formula	symmetry	functional	energy relative to the Fddd structure [meV/atom]
Si$_{2}$Ti	I4/mmm	PET-MAD-S 1.6 (machine-learned potential)	192.2